Relaxed structures from a DFT study of these cases:
- an S vacancy with added F near the interface of h-BN on monolayer MoS2
- an S vacancy near the interface of h-BN on monolayer MoS2

They can include metastable forms and reference structures, such as a clean host or a free molecule. Learned potentials proposed many of the starting structures, and made any amorphous part.

A periodic cell (B126FMo26N126S52, net moment 1 μB), relaxed in r2SCAN+rVV10:
331
Lattice="11.4384 0 0 0 19.8119 0 0 0 16.3476" pbc="T T T"
S 10.375 0.556 1.469
S 7.299 1.317 1.47
S 4.212 2.094 1.479
S 1.14 2.847 1.486
S 9.497 3.603 1.472
S 6.413 4.369 1.491
S 3.34 5.132 1.499
S 0.275 5.894 1.482
S 8.606 6.661 1.481
S 5.532 7.416 1.5
S 2.463 8.177 1.498
S 10.821 8.94 1.493
S 7.733 9.704 1.496
S 4.656 10.461 1.499
S 1.581 11.219 1.497
S 9.937 11.983 1.497
S 6.857 12.744 1.498
S 3.779 13.499 1.495
S 0.696 14.258 1.491
S 9.055 15.024 1.495
S 5.981 15.784 1.493
S 2.899 16.541 1.484
S 11.251 17.299 1.475
S 8.177 18.073 1.486
S 5.102 18.825 1.473
S 2.03 19.607 1.47
Mo 8.617 0.046 3.03
Mo 5.527 0.803 3.012
Mo 2.458 1.573 3.035
Mo 10.815 2.332 3.031
Mo 7.739 3.093 3.033
Mo 4.66 3.859 3.048
Mo 1.58 4.617 3.047
Mo 9.941 5.392 3.016
Mo 6.856 6.142 3.048
Mo 0.702 7.668 3.047
Mo 9.057 8.431 3.045
Mo 4.218 15.28 3.047
Mo 1.137 16.041 3.039
Mo 9.495 16.808 3.043
Mo 6.421 17.568 3.042
Mo 3.34 18.329 3.03
Mo 0.266 19.087 3.009
Mo 3.777 6.906 3.056
Mo 5.976 9.192 3.055
Mo 2.899 9.952 3.055
Mo 11.259 10.714 3.052
Mo 8.177 11.477 3.054
Mo 5.097 12.236 3.054
Mo 2.018 12.996 3.051
Mo 10.377 13.759 3.051
Mo 7.298 14.521 3.053
S 10.402 0.53 4.559
S 7.266 1.305 4.556
S 4.221 2.07 4.589
S 1.133 2.834 4.599
S 9.507 3.633 4.561
S 6.424 4.357 4.605
S 3.337 5.122 4.608
S 0.252 5.885 4.595
S 8.624 6.645 4.594
S 5.538 7.41 4.61
S 2.456 8.174 4.61
S 10.818 8.934 4.603
S 7.74 9.698 4.608
S 4.657 10.461 4.611
S 1.578 11.222 4.609
S 9.94 11.985 4.608
S 6.858 12.746 4.61
S 3.777 13.506 4.607
S 0.698 14.27 4.604
S 9.058 15.035 4.605
S 5.978 15.794 4.604
S 2.896 16.556 4.593
S 11.259 17.323 4.587
S 8.18 18.086 4.599
S 5.097 18.845 4.585
S 2.015 19.6 4.581
F 9.012 1.825 6.364
B 8.908 1.8 7.827
B 2.366 7.461 7.948
N 3.729 7.932 7.944
N 1.275 8.403 7.946
B 4.001 9.347 7.928
B 1.548 9.818 7.917
N 2.91 10.289 7.895
N 0.458 10.761 7.922
B 5.635 11.232 7.935
B 3.183 11.705 7.893
B 0.732 12.176 7.908
N 4.545 12.176 7.903
N 2.093 12.649 7.894
B 9.719 12.646 7.934
B 7.268 13.118 7.932
N 11.081 13.119 7.919
B 4.817 13.592 7.923
N 8.63 13.59 7.928
B 2.366 14.064 7.933
N 6.178 14.062 7.93
N 3.728 14.535 7.946
B 11.354 14.535 7.945
B 8.903 15.005 7.948
B 4.004 2.742 8.049
N 2.911 3.687 8.023
B 3.184 5.104 7.993
B 0.734 5.576 8.027
N 4.545 5.575 8
N 2.095 6.047 7.973
N 11.081 6.517 8.031
B 4.819 6.99 7.989
N 6.179 7.462 8.027
B 11.352 7.932 7.994
B 8.902 8.402 8.039
B 6.452 8.875 8.005
N 10.263 8.875 8.011
N 7.813 9.346 8.027
N 5.363 9.818 7.955
B 10.535 10.288 7.967
B 8.085 10.76 7.983
N 9.446 11.232 7.967
N 6.996 11.703 7.951
N 1.278 15.008 7.964
B 6.451 15.477 7.963
N 10.266 15.476 7.965
B 3.999 15.95 7.993
N 7.813 15.947 7.97
B 1.55 16.423 8.014
N 5.36 16.419 8
N 2.911 16.893 8.035
B 10.538 16.891 8.025
N 0.461 17.365 8.044
B 8.084 17.362 8.037
B 5.636 17.834 8.043
B 4.825 0.385 8.061
B 2.373 0.856 8.086
N 6.183 0.855 8.079
N 3.732 1.326 8.059
N 1.287 1.798 8.125
B 6.461 2.28 8.116
B 1.552 3.215 8.079
N 5.357 3.218 8.074
B 8.078 4.148 8.136
N 0.466 4.164 8.095
B 5.633 4.63 8.056
N 9.449 4.63 8.114
N 6.993 5.106 8.097
B 9.717 6.04 8.07
B 7.268 6.518 8.067
N 8.63 6.989 8.07
N 9.449 17.829 8.071
B 3.186 18.308 8.058
N 6.993 18.3 8.075
B 0.729 18.782 8.083
N 4.546 18.779 8.057
N 2.095 19.252 8.081
B 9.708 19.251 8.131
B 7.279 19.718 8.116
N 11.082 19.724 8.127
N 8.626 0.361 8.173
B 11.362 1.33 8.174
N 10.289 2.279 8.233
N 7.798 2.755 8.172
B 10.544 3.69 8.158
N 2.37 7.444 11.248
B 3.732 7.915 11.243
N 11.358 7.916 11.248
B 1.28 8.387 11.24
N 8.906 8.388 11.244
N 6.455 8.859 11.236
B 10.268 8.86 11.239
N 4.004 9.331 11.229
B 7.817 9.331 11.234
N 1.553 9.803 11.226
B 5.366 9.803 11.228
B 2.915 10.274 11.223
N 10.541 10.275 11.226
B 0.464 10.746 11.223
N 8.089 10.746 11.225
N 5.638 11.218 11.222
B 9.451 11.218 11.224
N 3.187 11.689 11.218
B 7 11.69 11.223
N 0.736 12.161 11.22
B 4.549 12.161 11.22
B 2.098 12.633 11.22
N 9.723 12.633 11.225
N 7.272 13.105 11.226
B 11.085 13.105 11.226
N 4.821 13.576 11.224
B 8.634 13.577 11.231
N 2.37 14.048 11.224
B 6.183 14.048 11.231
B 3.732 14.52 11.229
N 11.357 14.52 11.234
B 1.281 14.992 11.235
N 8.906 14.992 11.245
N 6.455 15.463 11.246
B 10.268 15.464 11.25
N 4.004 15.934 11.241
N 1.553 16.406 11.249
N 4.82 0.368 11.298
B 8.633 0.369 11.315
N 2.369 0.839 11.301
B 6.183 0.84 11.311
B 3.731 1.311 11.301
N 11.357 1.311 11.324
B 1.279 1.782 11.312
N 8.906 1.783 11.335
N 6.454 2.255 11.319
B 10.266 2.254 11.32
N 4.003 2.727 11.303
B 7.817 2.725 11.313
N 1.552 3.198 11.306
B 5.366 3.197 11.304
B 2.914 3.669 11.297
N 10.54 3.671 11.318
B 0.462 4.142 11.304
N 8.089 4.142 11.311
N 5.638 4.613 11.291
B 9.45 4.613 11.304
N 3.187 5.085 11.28
B 7.001 5.085 11.29
N 0.736 5.557 11.284
B 4.549 5.557 11.274
B 2.097 6.029 11.27
N 9.723 6.029 11.282
N 7.272 6.5 11.269
B 11.085 6.501 11.271
N 4.821 6.972 11.255
B 8.634 6.973 11.265
B 6.183 7.444 11.252
B 7.817 15.936 11.258
B 5.366 16.407 11.253
B 2.914 16.878 11.252
N 10.54 16.878 11.271
B 0.463 17.35 11.27
N 8.089 17.35 11.283
N 5.638 17.821 11.275
B 9.451 17.822 11.29
N 3.187 18.293 11.27
B 7 18.294 11.291
N 0.736 18.764 11.29
B 4.548 18.765 11.281
B 2.097 19.236 11.288
N 9.723 19.236 11.315
N 7.271 19.708 11.316
B 11.084 19.708 11.311
N 8.634 6.973 14.439
B 8.906 8.388 14.432
N 10.267 8.86 14.449
N 7.817 9.331 14.431
N 2.915 16.88 14.434
B 3.187 18.295 14.443
B 4.82 0.369 14.51
B 2.37 0.84 14.496
N 3.731 1.312 14.513
B 11.358 1.312 14.547
N 1.281 1.783 14.533
B 8.09 4.144 14.544
B 5.64 4.615 14.544
N 9.452 4.616 14.529
N 7.001 5.088 14.516
B 0.735 5.559 14.538
N 4.55 5.559 14.542
B 9.723 6.031 14.484
B 7.273 6.502 14.469
N 11.085 6.503 14.494
B 4.823 6.973 14.513
B 2.37 7.445 14.537
N 6.184 7.445 14.466
N 3.733 7.916 14.529
B 11.356 7.917 14.486
N 1.28 8.389 14.521
B 6.456 8.859 14.459
B 4.005 9.331 14.526
B 1.552 9.803 14.531
N 5.367 9.802 14.495
N 2.915 10.275 14.549
B 10.539 10.274 14.48
N 0.463 10.747 14.52
B 8.089 10.746 14.465
B 5.639 11.218 14.509
N 9.45 11.218 14.478
B 3.187 11.691 14.545
N 7 11.689 14.495
B 0.736 12.162 14.531
N 4.55 12.162 14.537
N 2.098 12.635 14.542
B 9.723 12.633 14.513
B 7.272 13.105 14.52
N 11.085 13.105 14.526
B 4.821 13.578 14.522
N 8.634 13.576 14.529
N 6.183 14.049 14.526
B 2.371 14.05 14.509
N 3.732 14.522 14.499
B 11.358 14.521 14.514
N 1.282 14.993 14.489
B 8.907 14.992 14.537
B 6.455 15.465 14.521
N 10.269 15.464 14.524
B 4.004 15.937 14.469
N 7.817 15.936 14.542
B 1.554 16.408 14.458
N 5.365 16.408 14.487
B 10.542 16.879 14.512
N 0.465 17.351 14.467
B 8.089 17.351 14.545
B 5.637 17.823 14.495
N 9.452 17.822 14.544
N 6.999 18.294 14.54
B 0.737 18.765 14.476
N 4.548 18.766 14.466
N 2.098 19.237 14.45
N 11.086 19.708 14.526
N 8.634 0.369 14.588
N 6.182 0.841 14.558
B 8.907 1.784 14.587
B 6.455 2.256 14.572
N 10.269 2.256 14.58
B 4.004 2.727 14.551
N 7.817 2.729 14.586
B 1.553 3.199 14.557
N 5.366 3.2 14.565
N 2.915 3.671 14.564
B 10.54 3.672 14.558
N 0.464 4.144 14.558
B 3.188 5.087 14.559
N 2.098 6.03 14.551
B 9.724 19.237 14.554
B 7.272 19.709 14.564

A periodic cell (B126FMo26N126S52, net moment 1 μB), relaxed in r2SCAN+rVV10:
331
Lattice="11.4384 0 0 0 19.8119 0 0 0 16.3476" pbc="T T T"
S 1.491 0.564 1.471
S 9.846 1.33 1.49
S 6.772 2.092 1.498
S 3.708 2.855 1.482
S 0.601 3.622 1.481
S 8.964 4.376 1.499
S 5.896 5.138 1.497
S 2.815 5.901 1.493
S 11.166 6.665 1.495
S 8.089 7.421 1.498
S 5.013 8.18 1.496
S 1.932 8.944 1.496
S 10.29 9.704 1.497
S 7.211 10.46 1.494
S 4.129 11.218 1.49
S 1.049 11.985 1.494
S 9.414 12.744 1.492
S 6.332 13.502 1.482
S 3.245 14.259 1.473
S 0.171 15.034 1.484
S 8.535 15.786 1.471
S 5.463 16.568 1.469
S 2.369 17.329 1.468
S 10.731 18.09 1.469
S 7.644 18.866 1.477
S 4.573 19.62 1.485
Mo 11.171 0.054 3.033
Mo 8.092 0.819 3.047
Mo 5.012 1.578 3.047
Mo 1.935 2.352 3.017
Mo 10.288 3.103 3.048
Mo 4.134 4.629 3.047
Mo 1.051 5.392 3.045
Mo 5.451 9.957 3.05
Mo 2.371 10.72 3.05
Mo 7.651 12.241 3.045
Mo 4.57 13.001 3.037
Mo 1.489 13.768 3.041
Mo 9.853 14.528 3.04
Mo 6.773 15.289 3.028
Mo 3.699 16.047 3.007
Mo 0.612 16.819 3.029
Mo 8.96 17.576 3.01
Mo 5.89 18.346 3.034
Mo 2.81 19.105 3.03
Mo 7.21 3.866 3.056
Mo 9.409 6.152 3.054
Mo 6.331 6.913 3.054
Mo 3.253 7.675 3.051
Mo 0.172 8.437 3.053
Mo 8.53 9.197 3.053
Mo 10.73 11.481 3.051
S 1.5 0.592 4.561
S 9.857 1.318 4.604
S 6.769 2.083 4.608
S 3.685 2.846 4.594
S 0.618 3.606 4.594
S 8.971 4.371 4.609
S 5.888 5.135 4.61
S 2.812 5.895 4.603
S 11.172 6.659 4.607
S 8.089 7.422 4.611
S 5.011 8.183 4.608
S 1.934 8.946 4.607
S 10.291 9.707 4.609
S 7.21 10.467 4.605
S 4.131 11.231 4.602
S 1.052 11.996 4.603
S 9.41 12.755 4.602
S 6.329 13.517 4.592
S 3.253 14.284 4.585
S 0.174 15.047 4.597
S 8.53 15.806 4.583
S 5.448 16.56 4.579
S 2.396 17.302 4.557
S 10.698 18.077 4.555
S 7.653 18.843 4.588
S 4.566 19.607 4.598
F 1.005 18.584 6.363
B 0.902 18.545 7.826
B 5.799 4.392 7.947
N 7.162 4.863 7.943
N 4.708 5.334 7.945
B 7.434 6.278 7.926
B 4.981 6.748 7.916
N 6.343 7.22 7.893
N 3.891 7.691 7.92
B 9.067 8.163 7.932
B 6.616 8.636 7.892
N 10.429 8.634 7.947
B 4.164 9.107 7.907
N 7.978 9.107 7.901
B 1.714 9.577 7.932
N 5.526 9.58 7.895
B 10.701 10.049 7.93
N 3.075 10.05 7.918
N 0.624 10.521 7.926
B 8.249 10.523 7.923
B 5.799 10.995 7.934
N 9.611 10.993 7.929
B 3.349 11.466 7.945
N 7.16 11.466 7.948
B 0.897 11.936 7.946
N 6.344 0.618 8.023
B 6.617 2.035 7.993
B 4.167 2.507 8.028
N 7.977 2.506 8.001
N 5.528 2.978 7.973
N 3.075 3.448 8.032
B 8.251 3.92 7.988
N 9.612 4.393 8.027
B 3.346 4.863 7.994
B 0.896 5.332 8.039
N 2.257 5.806 8.01
B 9.884 5.806 8.003
N 11.246 6.277 8.024
N 8.795 6.748 7.952
B 2.529 7.219 7.965
B 0.079 7.691 7.98
N 1.441 8.162 7.963
N 4.711 11.938 7.966
N 2.26 12.407 7.963
B 9.883 12.408 7.962
B 7.432 12.881 7.994
N 11.245 12.878 7.968
B 4.983 13.354 8.014
N 8.793 13.351 8
B 2.532 13.822 8.022
N 6.344 13.824 8.035
B 0.079 14.293 8.034
N 3.894 14.296 8.042
B 9.068 14.765 8.042
B 7.437 19.485 8.048
B 4.985 0.146 8.079
N 8.79 0.149 8.075
B 0.072 1.08 8.14
N 3.899 1.095 8.096
N 1.443 1.561 8.119
B 9.066 1.561 8.058
N 10.426 2.038 8.1
B 1.711 2.971 8.073
B 10.701 3.449 8.069
N 0.624 3.92 8.071
N 1.443 14.76 8.067
B 6.619 15.239 8.057
N 10.426 15.231 8.07
B 4.162 15.713 8.08
N 7.978 15.71 8.055
B 1.703 16.182 8.125
N 5.528 16.183 8.079
B 10.713 16.65 8.11
N 3.077 16.655 8.123
B 8.258 17.127 8.058
B 5.806 17.599 8.083
N 9.615 17.598 8.076
N 7.165 18.069 8.057
N 4.72 18.541 8.123
B 9.893 19.023 8.117
B 2.538 0.621 8.16
N 0.621 17.105 8.163
B 3.356 18.073 8.172
N 2.284 19.022 8.234
N 11.231 19.498 8.177
N 5.802 4.374 11.248
N 3.351 4.846 11.248
B 7.163 4.846 11.243
N 0.9 5.318 11.244
B 4.712 5.318 11.24
B 2.261 5.79 11.238
N 9.887 5.79 11.236
N 7.436 6.261 11.228
B 11.249 6.262 11.234
N 4.985 6.733 11.226
B 8.798 6.733 11.227
N 2.534 7.205 11.226
B 6.346 7.205 11.223
N 0.083 7.677 11.224
B 3.895 7.677 11.223
B 1.444 8.149 11.224
N 9.07 8.148 11.221
N 6.619 8.62 11.217
B 10.431 8.62 11.222
N 4.168 9.092 11.219
B 7.981 9.092 11.219
N 1.716 9.564 11.223
B 5.529 9.563 11.219
B 3.078 10.035 11.224
N 10.704 10.035 11.225
B 0.627 10.507 11.23
N 8.253 10.507 11.222
N 5.802 10.978 11.223
B 9.615 10.979 11.229
N 3.35 11.45 11.232
B 7.163 11.45 11.227
N 0.899 11.922 11.243
B 4.712 11.922 11.233
B 2.261 12.394 11.248
N 9.887 12.393 11.244
N 7.436 12.865 11.239
N 4.984 13.336 11.247
N 4.984 0.129 11.306
B 8.798 0.127 11.304
N 2.533 0.601 11.318
B 6.346 0.6 11.297
N 0.082 1.073 11.311
B 3.894 1.072 11.304
B 1.444 1.544 11.304
N 9.069 1.544 11.291
N 6.618 2.015 11.28
B 10.432 2.015 11.29
N 4.167 2.488 11.284
B 7.98 2.487 11.274
N 1.717 2.96 11.282
B 5.529 2.959 11.271
B 3.078 3.431 11.272
N 10.704 3.431 11.269
B 0.627 3.903 11.265
N 8.252 3.902 11.255
B 9.615 4.374 11.252
B 11.248 12.866 11.256
B 8.797 13.337 11.252
N 2.533 13.808 11.268
B 6.346 13.808 11.251
N 0.082 14.28 11.281
B 3.895 14.28 11.268
B 1.444 14.753 11.288
N 9.069 14.752 11.273
N 6.618 15.223 11.268
B 10.431 15.225 11.289
N 4.167 15.695 11.289
B 7.98 15.695 11.28
N 1.716 16.166 11.313
B 5.529 16.166 11.287
B 3.077 16.638 11.309
N 10.703 16.638 11.314
B 0.626 17.111 11.313
N 8.252 17.11 11.297
N 5.801 17.582 11.301
B 9.615 17.582 11.31
N 3.35 18.053 11.323
B 7.163 18.053 11.3
N 0.899 18.525 11.334
B 4.711 18.524 11.312
B 2.259 18.996 11.319
N 9.886 18.997 11.319
N 7.435 19.469 11.303
B 11.249 19.467 11.313
N 0.627 3.903 14.437
B 0.899 5.318 14.432
N 2.26 5.79 14.449
N 11.248 6.261 14.432
N 6.346 13.809 14.431
B 6.618 15.224 14.441
B 0.083 1.074 14.54
N 1.444 1.546 14.525
B 9.071 1.545 14.542
N 10.432 2.017 14.512
B 4.167 2.489 14.537
N 7.981 2.488 14.541
B 1.716 2.96 14.481
N 3.077 3.432 14.492
B 10.704 3.431 14.467
B 8.254 3.903 14.513
B 5.801 4.375 14.537
N 9.615 4.374 14.466
B 3.349 4.847 14.485
N 7.164 4.846 14.529
N 4.711 5.318 14.521
B 9.887 5.789 14.461
B 7.436 6.261 14.527
B 4.984 6.733 14.532
N 8.798 6.732 14.498
B 2.532 7.204 14.481
N 6.346 7.204 14.549
B 0.082 7.675 14.467
N 3.894 7.676 14.52
N 1.443 8.147 14.48
B 9.07 8.147 14.511
B 6.619 8.62 14.544
N 10.431 8.619 14.497
B 4.167 9.092 14.53
N 7.981 9.092 14.536
B 1.716 9.562 14.513
N 5.529 9.564 14.539
N 3.078 10.035 14.524
B 10.703 10.034 14.52
N 0.627 10.506 14.529
B 8.252 10.508 14.519
B 5.802 10.98 14.505
N 9.614 10.979 14.524
B 3.351 11.451 14.511
N 7.163 11.451 14.494
B 0.899 11.922 14.535
N 4.713 11.923 14.484
N 2.262 12.394 14.521
B 9.886 12.395 14.518
B 7.435 12.867 14.465
N 11.248 12.866 14.539
B 4.985 13.338 14.455
N 8.796 13.338 14.483
B 2.535 13.809 14.51
B 0.082 14.281 14.544
N 3.896 14.28 14.466
N 1.445 14.752 14.543
B 9.068 14.753 14.493
N 10.43 15.224 14.539
B 4.168 15.695 14.477
N 7.979 15.696 14.465
N 5.529 16.167 14.451
N 3.079 16.638 14.527
B 8.251 17.11 14.511
B 5.801 17.581 14.498
B 3.351 18.053 14.548
N 7.162 18.053 14.515
N 4.712 18.525 14.536
B 4.984 0.129 14.558
N 8.797 0.129 14.564
B 2.533 0.602 14.556
N 6.346 0.601 14.565
N 3.895 1.073 14.557
B 6.619 2.016 14.558
N 5.529 2.96 14.55
B 1.717 16.167 14.554
B 10.703 16.639 14.563
N 0.627 17.11 14.588
N 9.613 17.582 14.558
B 0.899 18.526 14.586
N 2.262 18.998 14.579
B 9.886 18.998 14.571
B 7.435 19.468 14.552
N 11.248 19.471 14.583

A periodic cell (B126FMo26N126S52, charge -1), relaxed in r2SCAN+rVV10:
331
Lattice="11.4384 0 0 0 19.8119 0 0 0 16.3476" pbc="T T T"
S 1.352 0.526 1.473
S 9.709 1.293 1.493
S 6.635 2.054 1.5
S 3.569 2.816 1.483
S 0.46 3.584 1.484
S 8.826 4.338 1.503
S 5.758 5.099 1.502
S 2.675 5.862 1.497
S 11.025 6.626 1.5
S 7.95 7.383 1.504
S 4.874 8.143 1.501
S 1.792 8.907 1.501
S 10.149 9.667 1.502
S 7.072 10.424 1.498
S 3.99 11.183 1.494
S 0.91 11.949 1.497
S 9.274 12.708 1.494
S 6.192 13.467 1.484
S 3.106 14.223 1.473
S 0.035 14.999 1.485
S 8.397 15.752 1.47
S 5.324 16.533 1.466
S 2.231 17.293 1.467
S 10.596 18.055 1.471
S 7.507 18.831 1.476
S 4.433 19.583 1.485
Mo 11.034 0.017 3.037
Mo 7.955 0.781 3.049
Mo 4.874 1.54 3.048
Mo 1.796 2.313 3.018
Mo 0.911 5.353 3.05
Mo 7.512 12.206 3.048
Mo 4.431 12.967 3.039
Mo 1.352 13.733 3.043
Mo 9.714 14.494 3.041
Mo 6.634 15.255 3.028
Mo 3.56 16.012 3.005
Mo 0.475 16.783 3.032
Mo 8.824 17.541 3.01
Mo 5.752 18.308 3.034
Mo 2.673 19.067 3.033
Mo 10.151 3.065 3.052
Mo 7.072 3.827 3.06
Mo 3.995 4.589 3.05
Mo 9.269 6.114 3.059
Mo 6.192 6.875 3.059
Mo 3.113 7.638 3.056
Mo 0.031 8.4 3.058
Mo 8.39 9.16 3.058
Mo 5.312 9.921 3.054
Mo 2.232 10.685 3.053
Mo 10.591 11.445 3.054
S 1.364 0.556 4.568
S 9.719 1.279 4.608
S 6.632 2.042 4.611
S 3.546 2.805 4.598
S 0.48 3.566 4.599
S 8.832 4.331 4.615
S 5.75 5.095 4.614
S 2.673 5.856 4.607
S 11.032 6.62 4.612
S 7.95 7.384 4.615
S 4.872 8.146 4.613
S 1.794 8.91 4.611
S 10.15 9.671 4.613
S 7.07 10.433 4.609
S 3.992 11.198 4.606
S 0.914 11.962 4.607
S 9.271 12.722 4.604
S 6.19 13.485 4.594
S 3.115 14.252 4.588
S 0.036 15.013 4.6
S 8.391 15.773 4.585
S 5.308 16.525 4.58
S 2.261 17.263 4.561
S 10.56 18.041 4.565
S 7.515 18.805 4.591
S 4.427 19.568 4.601
F 0.925 18.549 6.334
B 0.938 18.544 7.815
N 7.202 4.865 7.94
B 7.474 6.277 7.925
B 5.021 6.747 7.935
N 8.836 6.749 7.944
N 6.383 7.221 7.902
N 3.932 7.692 7.945
B 9.108 8.163 7.928
B 6.656 8.636 7.895
N 10.47 8.634 7.949
B 4.205 9.107 7.92
N 8.018 9.107 7.898
B 1.754 9.577 7.943
N 5.567 9.58 7.899
N 3.116 10.05 7.925
B 10.742 10.05 7.934
N 0.665 10.52 7.932
B 8.29 10.524 7.921
B 5.839 10.997 7.93
N 9.652 10.993 7.932
B 3.389 11.467 7.938
N 7.201 11.467 7.944
B 0.938 11.938 7.946
N 6.388 0.62 8.01
B 6.659 2.033 7.985
B 4.207 2.502 8.02
N 8.019 2.509 7.991
N 5.569 2.979 7.973
N 3.116 3.449 8.034
B 8.292 3.92 7.978
B 5.839 4.391 7.954
N 9.653 4.394 8.013
B 3.387 4.859 8.009
B 0.937 5.33 8.044
N 4.749 5.335 7.965
N 2.299 5.806 8.029
B 9.926 5.805 7.995
N 11.287 6.277 8.025
B 2.57 7.218 7.987
B 0.12 7.69 7.987
N 1.481 8.162 7.981
N 4.752 11.939 7.954
N 2.301 12.407 7.952
B 9.925 12.41 7.968
B 7.474 12.884 7.993
N 11.286 12.877 7.973
B 5.023 13.358 7.999
N 8.835 13.351 8.008
B 2.572 13.826 8.005
N 6.386 13.825 8.027
B 0.122 14.296 8.037
N 3.936 14.297 8.02
B 7.479 19.488 8.044
B 5.026 0.146 8.052
N 8.833 0.151 8.078
B 2.577 0.604 8.116
B 0.115 1.078 8.131
N 3.942 1.094 8.067
N 1.484 1.56 8.089
B 9.11 1.562 8.053
N 10.467 2.041 8.092
B 1.753 2.966 8.062
B 10.742 3.446 8.058
N 0.666 3.92 8.066
N 1.484 14.759 8.057
B 9.111 14.769 8.052
B 6.66 15.245 8.052
N 10.468 15.231 8.083
B 4.202 15.72 8.05
N 8.021 15.712 8.066
B 1.745 16.188 8.11
N 5.571 16.184 8.062
N 3.118 16.656 8.078
B 10.758 16.654 8.123
B 8.303 17.131 8.067
B 5.846 17.602 8.066
N 9.658 17.599 8.091
B 3.387 18.083 8.118
N 7.208 18.071 8.056
N 4.762 18.544 8.087
B 9.938 19.024 8.125
N 0.664 17.104 8.179
N 2.323 19.022 8.176
N 11.273 19.501 8.191
N 5.845 4.392 11.248
N 3.394 4.864 11.246
B 7.207 4.863 11.243
N 0.943 5.336 11.245
B 4.756 5.335 11.238
B 2.305 5.807 11.237
N 9.93 5.808 11.239
N 7.479 6.279 11.231
B 11.292 6.279 11.235
N 5.028 6.751 11.227
B 8.841 6.75 11.229
N 2.577 7.223 11.227
B 6.39 7.222 11.224
N 0.126 7.695 11.227
B 3.939 7.694 11.223
B 1.488 8.166 11.225
N 9.113 8.166 11.224
N 6.662 8.638 11.22
B 10.475 8.638 11.224
N 4.211 9.11 11.221
B 8.024 9.11 11.221
N 1.76 9.582 11.225
B 5.573 9.582 11.22
B 3.122 10.054 11.225
N 10.748 10.053 11.227
B 0.671 10.526 11.23
N 8.296 10.524 11.224
N 5.845 10.996 11.224
B 9.658 10.998 11.229
N 3.394 11.468 11.233
B 7.207 11.469 11.226
N 0.943 11.94 11.243
B 4.756 11.941 11.231
B 2.305 12.413 11.245
N 9.93 12.411 11.243
N 7.479 12.883 11.237
N 5.028 13.354 11.243
B 8.841 13.356 11.247
B 6.389 13.827 11.244
N 5.027 0.147 11.295
B 8.841 0.145 11.296
N 2.576 0.619 11.309
B 6.388 0.617 11.286
N 0.125 1.091 11.31
B 3.936 1.089 11.29
B 1.487 1.56 11.295
N 9.112 1.562 11.293
N 6.661 2.034 11.277
B 10.475 2.032 11.288
N 4.211 2.506 11.277
B 8.024 2.503 11.273
N 1.76 2.978 11.279
B 5.572 2.976 11.264
B 3.121 3.448 11.265
N 10.747 3.449 11.272
B 0.671 3.919 11.263
N 8.296 3.92 11.258
B 9.658 4.391 11.254
B 11.292 12.885 11.252
N 2.577 13.826 11.264
N 0.125 14.298 11.276
B 3.938 14.299 11.259
B 1.487 14.772 11.278
N 9.113 14.77 11.268
N 6.661 15.241 11.26
B 10.475 15.244 11.28
N 4.21 15.713 11.278
B 8.023 15.714 11.268
N 1.76 16.184 11.304
B 5.571 16.185 11.271
B 3.12 16.657 11.292
N 10.746 16.656 11.306
B 0.67 17.131 11.298
N 8.295 17.128 11.288
N 5.844 17.599 11.286
B 9.658 17.601 11.298
N 3.393 18.071 11.309
B 7.206 18.071 11.286
N 0.942 18.543 11.327
B 4.753 18.543 11.293
B 2.301 19.014 11.301
N 9.929 19.015 11.313
N 7.478 19.487 11.294
B 11.293 19.485 11.302
N 0.671 3.92 14.444
B 0.943 5.334 14.43
N 2.304 5.806 14.432
N 11.292 6.277 14.437
N 6.39 13.826 14.434
B 6.662 15.242 14.432
N 8.024 15.713 14.441
N 5.573 16.184 14.445
B 5.028 0.145 14.548
B 0.127 1.09 14.545
N 1.488 1.563 14.53
B 9.114 1.561 14.547
N 10.476 2.034 14.526
B 4.21 2.505 14.526
B 1.76 2.977 14.48
N 5.572 2.977 14.543
N 3.122 3.449 14.48
B 10.749 3.448 14.482
B 8.298 3.919 14.526
B 5.845 4.391 14.53
N 9.659 4.391 14.486
B 3.393 4.863 14.468
N 7.207 4.863 14.536
N 4.755 5.335 14.502
B 9.931 5.805 14.474
B 7.48 6.277 14.533
B 5.027 6.749 14.517
N 8.842 6.749 14.511
B 2.576 7.221 14.462
N 6.389 7.221 14.546
B 0.126 7.692 14.464
N 3.937 7.693 14.5
N 1.487 8.164 14.466
B 9.114 8.164 14.519
B 6.662 8.637 14.547
N 10.475 8.635 14.5
B 4.21 9.108 14.522
N 8.024 9.108 14.545
B 1.759 9.579 14.506
N 5.572 9.581 14.541
N 3.121 10.051 14.52
B 10.747 10.051 14.519
N 0.67 10.523 14.525
B 8.296 10.524 14.525
B 5.845 10.996 14.515
N 9.658 10.996 14.524
B 3.395 11.467 14.52
N 7.207 11.468 14.502
B 0.943 11.939 14.535
N 4.757 11.939 14.499
N 2.305 12.41 14.531
B 9.93 12.412 14.511
B 7.479 12.884 14.465
N 11.291 12.883 14.532
B 5.029 13.355 14.467
N 8.841 13.355 14.472
B 2.578 13.826 14.52
B 0.126 14.298 14.533
N 3.94 14.297 14.48
N 1.488 14.769 14.543
B 9.113 14.771 14.472
N 10.474 15.241 14.515
B 4.212 15.713 14.481
N 3.123 16.655 14.531
B 10.747 16.656 14.54
B 8.296 17.127 14.483
B 5.845 17.598 14.485
N 9.657 17.599 14.529
B 3.395 18.07 14.547
N 7.207 18.07 14.492
N 4.757 18.542 14.529
B 7.479 19.485 14.536
N 8.841 0.146 14.555
B 2.577 0.618 14.555
N 6.39 0.617 14.554
N 3.939 1.09 14.551
B 6.662 2.033 14.555
N 8.025 2.505 14.55
B 1.761 16.184 14.552
N 0.67 17.127 14.576
B 0.943 18.543 14.58
N 2.306 19.015 14.58
B 9.93 19.014 14.555
N 11.292 19.487 14.579
